Q: What does PBEsol+D3(BJ) give for the (110) surface of BaSrCdAs2 (Cmc21) (8.7 Å film) (remark: doubtful: it includes the strain energy of another functional's geometry)?
A: The surface energy per unit area is 1.21 J/m².